Simulation summary

r2SCAN+rVV10 run on 2-atom copper cluster on the α-cristobalite SiO₂(101) surface functionalized with 4.9 NH₂ groups per nm², lowest-energy 3D or upright configuration (remark: the surface is metastable, as it has a lower form) finished: shortest Cu-Cu distance in the cluster = 2.26 Å, min. distance to a surface nitrogen atom = 2.05 Å, cluster net charge from Bader analysis = -0.09 e, ms of the cluster (Hirshfeld, net) = 0.0 μ_B, binding energy of the cluster to the surface, relative to the free cluster in the same frozen geometry (positive if bound) = 1.70 eV
r2SCAN+rVV10 run on cluster of 2 Cu atoms on the 2×1-reconstructed Si(100) surface with one H adsorbed on each dimer atom, lowest-energy 3D or upright configuration (remark: an atom lies within the surface) finished: shortest Cu-Cu distance in the cluster = 2.29 Å, min. distance to a surface hydrogen atom = 1.78 Å, cluster net charge from Bader analysis = -0.18 e, ms of the cluster (Hirshfeld, net) = 0.0 μ_B, binding energy of the cluster to the surface, relative to the free cluster in the same frozen geometry (positive if bound) = 2.62 eV
r2SCAN+rVV10 run on copper cluster (2 atoms) on α-phase Al₂O₃(0001) (fluorinated, 15.3 μ-F per nm²), lowest-energy 3D or upright configuration finished: shortest Cu-Cu distance in the cluster = 2.18 Å, min. distance to a surface fluorine atom = 2.18 Å, cluster net charge from Bader analysis = 0.03 e, ms of the cluster (Hirshfeld, net) = 0.0 μ_B, binding energy of the cluster to the surface, relative to the free cluster in the same frozen geometry (positive if bound) = 0.39 eV
r2SCAN+rVV10 run on 6-atom Cu cluster on TiN(111) capped by 1 ML F occupying the N sites of the following layer, lowest-energy 3D or upright configuration (remark: an idealized termination) finished: shortest Cu-Cu distance in the cluster = 2.27 Å, min. distance to a surface fluorine atom = 2.04 Å, cluster net charge from Bader analysis = 0.32 e, ms of the cluster (Hirshfeld, net) = 0.0 μ_B, binding energy of the cluster to the surface, relative to the free cluster in the same frozen geometry (positive if bound) = 1.00 eV
PBEsol run on 2-atom Cu nucleus on a Ti(0001) substrate, lowest-energy 2D structure, lying flat (remark: the program warned about an electronic state; the slab's magnetism may be an artefact) finished: shortest Cu-Cu distance in the cluster = 2.53 Å, min. distance to a surface titanium atom = 2.40 Å, ms of the cluster (Hirshfeld, net) = 0.0 μ_B, binding energy of the cluster to the surface, relative to the free cluster in the same frozen geometry (positive if bound) = 5.90 eV
r2SCAN+rVV10 run on 4-atom Cu nucleus on a Mo(110) substrate, lowest-energy 2D structure, lying flat finished: shortest Cu-Cu distance in the cluster = 2.53 Å, min. distance to a surface molybdenum atom = 2.45 Å, cluster net charge from Bader analysis = -0.94 e, ms of the cluster (Hirshfeld, net) = 0.0 μ_B, binding energy of the cluster to the surface, relative to the free cluster in the same frozen geometry (positive if bound) = 10.36 eV
r2SCAN+rVV10 run on 6-atom Cu nucleus on an Ir(111) substrate, lowest-energy 3D or upright configuration finished: shortest Cu-Cu distance in the cluster = 2.31 Å, min. distance to a surface iridium atom = 2.50 Å, cluster net charge from Bader analysis = 0.88 e, ms of the cluster (Hirshfeld, net) = 0.0 μ_B, binding energy of the cluster to the surface, relative to the free cluster in the same frozen geometry (positive if bound) = 11.77 eV
r2SCAN+rVV10 run on a 5-atom Cu cluster on bare WC(0001), ending in W, lowest heaped or upright form finished: shortest Cu-Cu distance in the cluster = 2.35 Å, min. distance to a surface tungsten atom = 2.43 Å, cluster net charge from Bader analysis = -0.97 e, ms of the cluster (Hirshfeld, net) = 0.0 μ_B, binding energy of the cluster to the surface, relative to the free cluster in the same frozen geometry (positive if bound) = 10.68 eV
r2SCAN+rVV10 run on a 5-atom Cu cluster on monolayer 1T-PtSe2, lowest heaped or upright form finished: shortest Cu-Cu distance in the cluster = 2.32 Å, min. distance to a surface selenium atom = 2.28 Å, cluster net charge from Bader analysis = 0.56 e, ms of the cluster (Hirshfeld, net) = 0.0 μ_B, binding energy of the cluster to the surface, relative to the free cluster in the same frozen geometry (positive if bound) = 4.36 eV
r2SCAN+rVV10 run on a 6-atom Cu cluster on bare monoclinic ZrO2(-111), lowest heaped or upright form finished: shortest Cu-Cu distance in the cluster = 2.33 Å, min. distance to a surface oxygen atom = 1.94 Å, cluster net charge from Bader analysis = 0.30 e, ms of the cluster (Hirshfeld, net) = 0.0 μ_B, binding energy of the cluster to the surface, relative to the free cluster in the same frozen geometry (positive if bound) = 5.08 eV
r2SCAN+rVV10 run on 2-atom Cu nucleus on an Al(111) substrate, lowest-energy 2D structure, lying flat finished: shortest Cu-Cu distance in the cluster = 2.42 Å, min. distance to a surface aluminum atom = 2.38 Å, ms of the cluster (Hirshfeld, net) = 0.0 μ_B, binding energy of the cluster to the surface, relative to the free cluster in the same frozen geometry (positive if bound) = 4.58 eV
r2SCAN+rVV10 run on Cu_4/CoSi₂(111) (bare, Si-Co-Si-terminated), lowest-energy 3D or upright configuration finished: shortest Cu-Cu distance in the cluster = 2.30 Å, min. distance to a surface silicon atom = 2.36 Å, cluster net charge from Bader analysis = 0.03 e, ms of the cluster (Hirshfeld, net) = 0.0 μ_B, binding energy of the cluster to the surface, relative to the free cluster in the same frozen geometry (positive if bound) = 9.04 eV